[r²SCAN] Cr₂PdAu₆ in C2/m: sizes of spin moments (with spin-orbit coupling, Cr) = 3.70 μB
[r2SCAN+U] Sr6Cr2RuO12 in P-1: shear modulus = 79.8 GPa, Young's modulus = 200 GPa, Poisson ratio = 0.25, density = 5.49 g/cm³, hydrostatic bulk modulus = 136 GPa, universal anisotropy index = 0.07
[r²SCAN] Sc5CoRh4 in P4/mmm: mean Bader basin volume (Sc) = 10.2 Å³, mean Bader basin volume (Co) = 20.2 Å³, mean Bader basin volume (Rh) = 23.0 Å³
[r²SCAN] Sc₄FeZn in C2/c: states at the Fermi level = 0.70 per eV per atom
[r²SCAN] CaCuScTeSe₂ in Cmcm: electron effective mass = 0.87 electron masses
[r²SCAN] Li₂CaMg₁₀ in Fmmm: mean Bader charge (Li) = 0.83 e, mean Bader charge (Ca) = 1.33 e
[r²SCAN] K₃Sc₃ZrS₈ in R-3m: electron effective mass = 0.90 electron masses
[r²SCAN] V3FeRu4 in R-3m: mean Bader charge (V) = 1.15 e, mean Bader charge (Fe) = 0.44 e, mean Bader charge (Ru) = -0.97 e
[r²SCAN] PdAuZn₅ in P4/mmm: width of hyperbolic range = 0.00 eV, mean interband ε2 from 800 to 2500 nm = 38
[r²SCAN] RuAu3Zn6 in P21/m: states at the Fermi level = 0.31 per eV per atom
[r²SCAN] CaPd₇Bi₂ in I4/mmm: calculated band gap with spin-orbit coupling = 0.00 eV
[r²SCAN] Ti2Pt3Cu3 in R32: colour CIELAB (L*) = 77, colour CIELAB (a*) = 2, colour CIELAB (b*) = 0.00, colour CIELAB (C*) = 2